{"compound": "otherwise passivated Si(001)-(2×1):H surface", "system": "reaction CH2CH(CH3)2* → H* + CH2C(CH3)2(g) (β-hydride elimination; the group's β H atom goes to the Si atom that bore the alkyl) at the two atoms of one dimer (Si-CH2CH(CH3)2 and Si-H), 2.36 nm² supercell", "method": "r2SCAN+rVV10", "remark": "its k-points omit Γ, so the gap may be too wide", "computed electronic gap of the thin slab model with its surface states prior to the reaction step [eV]": 1.97, "computed thin-slab band gap including surface states at the transition state [eV]": 1.11, "computed post-reaction bandgap of the thin slab with surface states included and any volatile product desorbed [eV]": 1.98}
{"compound": "α-cristobalite SiO2(101) with 4.9 NH2 per nm²", "system": "reaction N-H* + SiCl4 → N-SiCl3* + HCl (first ligand exchange), 1.63 nm² cell", "method": "HSE06-D3(BJ)//r2SCAN+rVV10", "remark": "the surface is metastable, as it has a lower form", "computed electronic gap of the thin slab model with its surface states prior to the reaction step [eV]": 6.01, "slab HOMO energy vs. vacuum before reaction [eV]": -6.71, "pre-reaction slab LUMO (vs. vacuum) [eV]": -0.71, "computed post-reaction bandgap of the thin slab with surface states included and any volatile product desorbed [eV]": 6.00, "E_HOMO (slab, vs. vacuum, after reaction, any gas product removed) [eV]": -7.07, "energy of the slab's lowest unoccupied state relative to the vacuum level after reaction and removal of any gas-phase product [eV]": -1.07}